| Crystal | Symmetry | Functional | ρ_ph(300 K) along the best-conducting direction (r2SCAN) [μΩ·cm] | Resistivity ratio of the least conductive to the most conductive direction at the r2SCAN level | Phonon-limited resistivity at 77 K from the Ziman formula (r2SCAN) [μΩ·cm] | Phonon-limited temperature coefficient of resistivity α (r2SCAN, 300 K) [% per K] | Drude scattering time τ at 300 K [fs] | ħω_p (r²SCAN) [eV] |
|---|---|---|---|---|---|---|---|---|
| Sc₃SiSe₂ | Immm | r2SCAN meta-GGA | 16.73 | 1.28 | 2.18 | 0.385 | 16.5 | 3.93 |